BaGa2SiS6 in P1, temperature: 300 by hybrid DFT (HSE06) => κph at 300 K along the most thermally conductive direction, from the BTE at the HSE06 level 0.89 W/(m K), Tr(κL)/3 of the isotope-pure crystal at 300 K from the phonon Boltzmann equation with HSE06 0.85 W/(m K), relative weight of the four-phonon channel in the scattering of phonons that carry heat, from HSE06-based Boltzmann transport at 300 K 14.3 %, HSE06 BTE mean free path Λ50 at 50% thermal conductivity accumulation at 300 K 13.9 nm, a-axis lattice thermal conductivity at 300 K (BTE, HSE06) 0.77 W/(m K), HSE06 phonon thermal conductivity in the b direction at 300 K from Boltzmann transport theory 0.84 W/(m K)
CaLaZnNbN4 in I-4 by an independent-particle absorption spectrum (r²SCAN, shifted to HSE06's gap) => theoretical energy of the absorption threshold above the fundamental gap 0.22 eV, Δn at 589 nm 0.229, n(589 nm) 2.72